[DFT (r2SCAN)] interface between NaCl-type TiC(001) and fcc Rh(111), listed from the bottom up, matched at 10:15 surface cells, strained by up to 1%, each crystal's close-packed rows turned from the last one's by 4° (remark: an idealized interface): net Bader charge per area of the lower TiC = 1.3 e/nm², net Bader charge per area of the upper Rh = -1.3 e/nm²
[HISS] m-ZrO2, Te substitutional on O, on the O site with 3 Zr neighbours at a mean 2.09 Å, net spin 0 μB at charge +2 and 1 μB at charge +1, in a metastable form at charge +1 (remark: it has rearranged away from the named sites; one charge is never the lowest (negative U); the host also self-traps holes; such values missed their lab check): emission width at 0 K (hole capture at charge +1) = 0.53 eV
[DFT (r2SCAN)] amorphous In-Ga-Zn oxide (In:Ga:Zn = 2:1:1), O atom (bonded to 2 In and 1 Zn; 2.81 Å from the defect) at an O vacancy (charge +2; the missing O was bonded to 2 In and 1 Zn; nearest metals In at 2.2 Å, Zn at 2.4 Å, In at 2.4 Å, In at 3.1 Å and Zn at 3.2 Å) (remark: not checked against measurements; a learned potential made the glass; without the cell's charged background, about 0.2 eV higher per unit of positive charge; with the core hole its sign may differ): initial-state O 1s binding-energy shift (relative to its element's mean in the defect-free film) = -0.19 eV, initial-state O 1s binding-energy shift (relative to the same atom without the defect) = 0.01 eV
[ωB97X-D3(BJ)] gaseous FeS2, name: iron disulfide (remark: a ground state's spin is unsure): zero-point energy = 0.057 eV
[rev-vdW-DF2] Ag-doped Pt(111) (one substitutional dopant, site 2.3 Å below the surface) (remark: this method missed its lab check on pure metals): substitution energy (Ag taken from solid Ag, Pt returned to solid Pt) = -0.03 eV, segregation energy (from the like site 4.6 Å deep, negative if this site is favored) = -0.15 eV
[HSE06 on r2SCAN+rVV10 geometries] α-In2Se3 vdW bilayer stacked AbBcA BaCcB with fourfold coordination in the two outer cation planes, sites lettered from the bottom, anions in capitals, in an applied vertical field D/ε0, positive upward, atoms held fixed (remark: not checked against measurements): out-of-plane electronic polarizability per area over ε0 (slope of the potential step against the field) = 16.77 Å
[LC-ωPBE-D3(BJ)/SMD//B3LYP-D4] aqueous-phase reaction between NH3 and Ge(OH)3(OSiH3) forming SiH3(OH) and Ge(OH)3(NH2), undissociated molecules at 1 mol/L in pure water, no explicit solvent (remark: checked against only a few measurements): Gibbs energy of reaction at 25 °C = 22.0 kJ/mol
[r2SCAN+rVV10] MgO in the rock-salt structure with Be occupying 1 of the 16 Mg sites in the cell, (111) film clamped to the lattice of TiN, space group Cm, pseudocubic axes a ≤ b ≤ c (remark: not checked against measurements; includes local shifts around the defects): mean polar displacement of Mg along a = 0.018 Å, mean polar displacement of Mg along b = 0.019 Å, mean polar displacement of Mg along c = 0.019 Å, ionic polarization from formal charges = 12.2 μC/cm²
[LAK on r2SCAN geometries] amorphous-phase InGaZnO4, O atom (bonded to 1 In and 2 Zn; 3.60 Å from the defect) at interstitial H (charge +1; as a hydroxyl; nearest metals Zn at 2.4 Å, In at 2.7 Å, In at 2.9 Å, Zn at 2.9 Å and In at 2.9 Å) (remark: such values missed their lab check; a learned potential made the glass; includes a lasting rearrangement of the glass): quadrupole coupling C_Q of ¹⁷O = 4.84 MHz
[rev-vdW-DF2] PF3 adsorbed on Si-terminated MnP-type RhSi(011) (axes b < a < c) (remark: this method missed its lab check): adsorption energy (negative if bound) = -1.17 eV, formation energy (against HF(g), PH3(g) and H2(g)) = -2.58 eV
[PBEsol + non-self-consistent spin-orbit coupling on rescaled r2SCAN geometries] Ir (space group No. 225), isolated 1.77 nm thick (110) slab, 13 atomic layers, 300 K, current along [1-10] (remark: not checked against measurements): ballistic conductance per width = 31.5 G₀/nm, ballistic conductance per cross-sectional area = 1.38 ×10¹⁵ S/m², ratio to the bulk's ballistic conductance per area = 0.713, ratio to the bulk's conductivity (at the same constant relaxation time) = 0.524
[PBEsol + Landauer transport] Si on the Al site at the Σ3 (112)[1-10] symmetric tilt grain boundary of CsCl-type RuAl, 1.15 solute atoms per nm² (remark: the same calculation in r2SCAN missed its lab check on pure metals' clean boundaries; the solute hardly binds there; the solute's site lies off the boundary plane; may not be converged): specific resistance added to the clean boundary's = 0.010 fΩ m², specific resistance = 0.632 fΩ m², mean electron reflection probability = 46.3 %, Landauer conductance per area = 0.7330 ×10¹⁵ S/m²
[DFT (r2SCAN)] Si at the coincidence interface of Ir(111) with Si-terminated 3C-SiC(111), substituting on the most open Ir site, one solute atom per 0.77 nm², matched at 4:3 surface cells, rotated by 30°, SiC strained by 1.9% and 1.9% (remark: not checked against measurements; an idealized interface, with no sites tried inside the SiC): segregation energy from a substitutional site in bulk Ir (negative if bound) = -0.68 eV
[LC-ωPBE-D3(BJ)/SMD//B3LYP-D4] the aqueous reaction CH3C(O)OOH + SiH(GeH3)(SiH3)2 → CH3COOH + SiH(SiH3)2(OGeH3), undissociated molecules at 1 mol/L in pure water, no explicit solvent (remark: checked against only a few measurements): Gibbs energy of reaction at 25 °C = -402.0 kJ/mol
[r2SCAN+rVV10] otherwise H-saturated Si(001)(2×1), reaction SiHCl3(g) → SiHCl2* + Cl* (dissociative adsorption; SiHCl2 goes to the Si atom and Cl to the Ga atom) at the two atoms of one dimer (bare Si and bare Ga), 2.36 nm² cell (remark: not checked against measurements): adsorption energy before reaction (negative if bound) = -0.45 eV, reaction energy (from the separated reactants to the product) = -1.38 eV
[r2SCAN + Boltzmann transport with a constant mean free path] Pb3 Sr1 (space group No. 221), r2SCAN structure (remark: this method missed its lab check; the lattice has imaginary phonons at 295 K in one or more functionals): ordinary weak-field Hall coefficient at 295 K (negative if electron-like) = -29.0 ×10⁻¹⁰ m³/C
[rev-vdW-DF2//r2SCAN+rVV10] a-Ta2O5 with a surface OH coverage of 4.7 per nm², reaction Ru(tmm)(CO)3 → Ru(tmm)(CO)2* + CO (Ru(tmm)(CO)3 = tricarbonyl(trimethylenemethane)ruthenium) at a full inhibitor layer of acetylacetone (enol) (bound by Hacac + OH* → C5H7O2* + H2O; 3.1 per nm²), less one molecule per cell,, 1.27 nm² cell (remark: not checked against measurements; an unconfirmed saddle; one patch of a glass that a learned potential made; the slab has a lower form): transition-state energy (relative to the separated reactants) = 0.90 eV, activation barrier (from the adsorbed state) = 1.68 eV, shift of the transition-state energy by the inhibitor (inhibited less uninhibited surface, each at its best site) = 0.02 eV
[DFT (r2SCAN)] an α-In2Se3-type monolayer of Ga2S3, in a form that is polar, but stacked as AbBaC, on the polar form's lattice (remark: not checked against measurements): energy relative to the polar form = 5.07 meV per 5-atom cell
[ωB97M-V/C-PCM//B3LYP-D4] aqueous-phase ring-opening Si–O cleavage by HF at the Si(OH)2-O linkage of Si(OH)2O(SiH2O)2 (a cluster model of strained SiO2), 3 further explicit waters, etchant at 1 mol/L, associative path (remark: this method missed its lab check; the change with temperature is unreliable): log10 of the Eyring rate per bond in s⁻¹ (80 °C, 1 mol/L of etchant) = 2.0
[r2SCAN+rVV10 + harmonic transition-state theory on rescaled r2SCAN geometries and vibrations] CuAl2 (space group I4/mcm), B migration by the interstitial mechanism, in the fastest direction, along [001], under 1 bar each of B2H6 and H2, as if the solution stayed dilute and no compound formed (remark: not checked against measurements): log10 of the permeability in atoms/(m s) (100 °C) = 10.6
[r2SCAN+rVV10] bare molybdenum(110), reaction MeSH → SMe* + H* (by S-H scission; MeSH = methanethiol), 1.12 nm² cell: Bader charge of the reacting S atom at the transition state = -0.34 e, Bader charge of the reacting H atom at the transition state = -0.06 e
[PBEsol on HSE06 geometries] alpha-Al2O3, Ge substitutional on Al paired with an Al-site vacancy, charge 0, spin 1, about C1 symmetry, nucleus: Al with 6 O at 1.82 to 2.00 Å, 1.93 Å from the atom with the most spin (remark: the ground state is unsure; the isotropic part lacks core polarization): isotropic ²⁷Al hyperfine coupling a = -9.15 MHz, axial ²⁷Al hyperfine coupling b (A∥ = a + 2b) = 0.41 MHz
[ωB97M-V//ωB97X-D3(BJ)] gas-phase dissociation Zn(OSiMe3)2⁺ → Zn(OSiMe3) + OSiMe3⁺ (rearranged) (remark: not checked against measurements): dissociation energy at 0 K = 1.40 eV
[RPBE] a 5-atom W cluster on bare β-Mo2N(001), unreacted with the surface (remark: the same calculation in r2SCAN+rVV10 missed its lab check; rests on an intact structure that is metastable against reacting with the surface): energy of the heaped or upright form less the flat-lying form = -0.41 eV